Calculated properties

## YNiBC in P4/nmm
DFT (r2SCAN) results
root-mean-square Fermi velocity: 5.71 10⁵ m/s
ratio of the middle to the lowest plasma frequency: 1.1

## Nb2Te6I in P21/c
a symmetry test for polarity (on r2SCAN+rVV10's structure) results
ideal switching field: 0.0 MV/cm

## Cu1 Sb1 Ti1 in Cmcm
r2SCAN+rVV10 results
density: 7.71 g/cm³
cohesive energy: 4.17 eV/atom
states at Fermi level: 0.346 per eV per atom

## LaMg2 in P63/mmc
anisotropic Eliashberg theory in r2SCAN results
superconducting temperature by anisotropic Eliashberg theory in r2SCAN: 3.6 K
experiment: LaMg2 (C15, Fd-3m): superconducting temperature 1.05 K

## caesium platinide in P6$_3$/mmc
hybrid DFT (HSE06) results
computed least direct gap: 2.59 eV

## Ga1 K1 O4 Sn1 in Pmmn, temperature: 300
Boltzmann equation in PET-MAD, on a structure that the potential relaxed and DFT didn't results
mean lattice thermal conductivity at 300 K by the Boltzmann equation in a learned potential: 4.48 W/(m K)
lattice thermal conductivity in its best direction at 300 K by the Boltzmann equation in a learned potential: 6.28 W/(m K)
lattice thermal conductivity in its worst direction at 300 K by the Boltzmann equation in a learned potential: 1.94 W/(m K)
ratio of the best direction's lattice thermal conductivity to the worst's at 300 K by the Boltzmann equation in a learned potential: 3.24
mean lattice thermal conductivity with one isotope of each element at 300 K by the Boltzmann equation in a learned potential: 4.52 W/(m K)
mean width of the phonons, as a share of their frequency, at 300 K by the Boltzmann equation in a learned potential: 2.6 %

## Al1 Mn2 Pt1 in I4/mmm
r2SCAN, from the Fermi surface results
mean plasma frequency: 4.18 eV

## Ga1 N2 Sc1 in Pmc2$_1$
r2SCAN+rVV10 results
static dielectric constant: 12